Calculations on InTi₄S₈ (indium titanium sulfide) (#166) with r2SCAN yield an optical absorption per unit volume of a small spherical particle in water between 400 and 700 nm of 18 μm²/μm³ and an optical absorption per unit volume of a small spherical particle in water between 700 and 1350 nm of 7.7 μm²/μm³. With r2SCAN, we obtain for the Cu-Au-In compound CuAu₃In (#59) an optical absorption per unit volume of a small spherical particle in water between 400 and 700 nm of 24 μm²/μm³ and an optical absorption per unit volume of a small spherical particle in water between 700 and 1350 nm of 2.3 μm²/μm³. Calculations on Cu7Zn2Al2 (Imm2) with r2SCAN yield an optical absorption per unit volume of a small spherical particle in water between 400 and 700 nm of 19 μm²/μm³ and an optical absorption per unit volume of a small spherical particle in water between 700 and 1350 nm of 3.8 μm²/μm³. Calculations on the Ca-Mg-Ag compound CaMgAg₄ (#216) with r2SCAN yield an optical absorption per unit volume of a small spherical particle in water between 400 and 700 nm of 33 μm²/μm³ and an optical absorption per unit volume of a small spherical particle in water between 700 and 1350 nm of 2.7 μm²/μm³.